First-principles data

Crystal & Symmetry & Case & Theory & Formation energy [eV] \\
\hline
trigonal C$_5$Si & P3m1 & neutral C vacancy defect (v$_\text{C}$) (site 1 of 5), biaxially strained by +0.75% in the (0001) plane ({111} in cubic notation), cell of 54 atoms, silicon-rich conditions & DFT (PBEsol) & 0.58 \\
cubic ordered Al$_{0.75}$Ga$_{0.25}$P & P$\bar{4}$3m & neutral Al on the P site (Al$_\text{P}$), 32-atom cell, chemical potentials of the pure elements & DFT (PBE) & 4.05 \\
BaHfCCl & R3m & neutral Cl-on-C antisite, 28-atom cell, from the pure elements & MACE-MPA-0 (machine-learned potential) & -1.17 \\
La2H5 & I41/amd & neutral La vacancy, 28-atom cell, La-rich & DFT (PBEsol) & 3.49 \\